First-principles data

crystal  system  theory  upward displacement of the SiCl after 9.44 fs [angstrom]  upward displacement of the SiCl after 19.54 fs [angstrom]  upward displacement of the SiCl after 32.53 fs [angstrom]  upward displacement of the SiCl after 47.57 fs [angstrom]  upward displacement of the SiCl after 65.17 fs [angstrom]  upward displacement of the SiCl after 84.97 fs [angstrom]
Si(100)-(2×1), with one OH and one H on each dimer, and every OH on the same side of the row, then modified (OH replaced by Cl: 3.4 per nm²)  recoil ejection of SiCl from the surface, kick along the outward normal to the group SiCl as a whole, which has 3 Si-Si bonds to the surface and whose Si lies 1.95 Å below the highest atom, 1.18 nm² cell at 0 K, one trajectory after a recoil of 10.19 eV  r2SCAN molecular dynamics  0.52  1.02  1.56  2.06  2.56  3.02